With r²SCAN+U, we obtain for Mn1 O3 Th1 (Pnma, orthorhombic) a net spin moment of 0.0 Bohr magnetons per atom.